Simulation summary

Within r2SCAN, monoclinic MgZn7O8 (#8) is found to have an a of 10.42 Å, a b-axis length of 6.490 Å and a c of 7.662 Å.
trigonal Nb4V2Mo3 (#164) was studied in r2SCAN, where its a equals 4.526 Å, its c equals 8.168 Å, its D_calc equals 8.726 g/cm³, its average nearest-neighbor distance equals 2.677 Å and its minimum distance between any two atoms equals 2.625 Å.
A (100)-oriented film of NiAl2 (roughly 13 Å in thickness, corresponding to a {111} face of the cubic parent) was studied in PBEsol, where its a equals 2.798 Å, its b-axis length equals 4.454 Å, its average nearest-neighbor distance equals 2.485 Å and its out-of-plane distance between the outermost atoms equals 11.18 Å.
trigonal CaScPt2Ga2 (#164) was studied in r2SCAN, where its a equals 4.380 Å and its c equals 6.967 Å.
Within r2SCAN, tetragonal WZnAl2 (#119) is found to have an a of 3.703 Å, a c of 8.457 Å, a D_calc of 8.684 g/cm³, an average nearest-neighbor distance of 2.618 Å and a minimum distance between any two atoms of 2.618 Å.
tetragonal VIr2Zn (#123) was studied in r2SCAN, where its a equals 2.822 Å and its c equals 6.873 Å.
Within r2SCAN, Sc3Ga (Pm-3m) is found to have an a of 4.376 Å, a D_calc of 4.054 g/cm³, an average nearest-neighbor distance of 3.094 Å and a minimum distance between any two atoms of 3.094 Å.
Within r2SCAN, Zr-site Sc in tetragonal ZrPd6In (#123) (substituted fraction x = 1/4) is found to have an a of 4.001 Å, a c of 8.010 Å, an average nearest-neighbor distance at the 12-coordinate dopant site of 2.821 Å and a relative variation of the volume per atom of -0.200 %.
Within PBEsol, Ta-site Re in M-type GdTaO4 (#15) (substituted fraction x = 1/4) is found to have an a of 6.959 Å, a b-axis length of 11.01 Å, a c of 5.052 Å, an average nearest-neighbor distance at the 4-coordinate dopant site of 1.892 Å and a relative variation of the volume per atom of -0.369 %.
Within r2SCAN, Ba3SSe2 (P-3m1) is found to have an a of 4.644 Å and a c of 11.38 Å.
Within r2SCAN, Mo-site Re in triclinic V3W3Mo (#2) (substituted fraction x = 1/4) is found to have an a of 5.133 Å, a b-axis length of 6.704 Å, a c of 6.711 Å, an average nearest-neighbor distance at the 8-coordinate dopant site of 2.666 Å and a relative variation of the volume per atom of -0.272 %.
tetragonal Ni8Sb (#139) was studied in r2SCAN, where its a equals 7.553 Å and its c equals 3.605 Å.
Within r2SCAN, In-site Tl (site 2 of 2) in hexagonal PdIn (#191) (substituted fraction x = 1/18) is found to have an a of 5.608 Å, a c of 4.491 Å, an average nearest-neighbor distance at the 6-coordinate dopant site of 2.803 Å and a relative variation of the volume per atom of 0.376 %.
Zr-site Bi in rhombohedral Hf2ZrS3Se3 (#146) (substituted fraction x = 1/4) was studied in r2SCAN+rVV10, where its a equals 6.470 Å, its c equals 17.98 Å, its average nearest-neighbor distance at the 6-coordinate dopant site equals 2.816 Å and its relative variation of the volume per atom equals 0.910 %.
Sc-site Bi in hexagonal Sc2AsSe (#194) (6.25% Bi doping) was studied in r2SCAN, where its a equals 3.872 Å, its c equals 13.01 Å, its average nearest-neighbor distance at the 6-coordinate dopant site equals 2.912 Å and its relative variation of the volume per atom equals 2.338 %.
Sb-site Te in rhombohedral In5NAs3Sb (#160) (substituted fraction x = 1/4) was studied in r2SCAN, where its a equals 4.235 Å, its c equals 52.39 Å, its average nearest-neighbor distance at the 4-coordinate dopant site equals 2.868 Å and its relative variation of the volume per atom equals 0.542 %.
Within PBEsol, triclinic AuAsTe (#2) is found to have an a of 4.085 Å, a b-axis length of 5.917 Å, a c of 6.655 Å, a D_calc of 9.181 g/cm³, an average nearest-neighbor distance of 2.579 Å and a minimum distance between any two atoms of 2.512 Å.
Within r2SCAN, Al-site Ag in tetragonal CuAlTe2 (#122) (25% Ag doping) is found to have an a of 6.011 Å, a c of 12.20 Å, an average nearest-neighbor distance at the 4-coordinate dopant site of 2.730 Å and a relative variation of the volume per atom of 0.564 %.
Within r2SCAN, monoclinic Zr5NbC6 (#12) is found to have an a of 5.719 Å, a b-axis length of 9.902 Å and a c of 5.716 Å.
tetragonal CoCu2Al2 (#139) was studied in PBEsol, where its a equals 2.700 Å, its c equals 17.55 Å, its D_calc equals 6.231 g/cm³, its average nearest-neighbor distance equals 2.516 Å and its average distance between Cu and its 12 nearest neighbours equals 2.582 Å.
Within r2SCAN, Sc5Ni4Zn (P4/mmm) is found to have an a of 3.178 Å, a c of 15.99 Å, a D_calc of 5.397 g/cm³, an average nearest-neighbor distance of 2.741 Å and a minimum distance between any two atoms of 2.717 Å.
Within r2SCAN, N-site Sn in rhombohedral Ag3NO3Se (#161) (substituted fraction x = 1/4) is found to have an a of 8.562 Å, a c of 11.91 Å, a d_avg (doped site to nearest atom) of 2.626 Å and a relative variation of the volume per atom of 5.576 %.
Co substituting for Pd (4-fold site) in Y2Pd3ZnSi4 (P-4m2) (1 in 12) was studied in r2SCAN, where its a equals 4.063 Å, its c equals 10.23 Å, its average nearest-neighbor distance at the 4-coordinate dopant site equals 2.353 Å and its relative variation of the volume per atom equals -0.931 %.
trigonal Y3Bi2S (#164) was studied in r2SCAN, where its a equals 4.279 Å and its c equals 10.54 Å.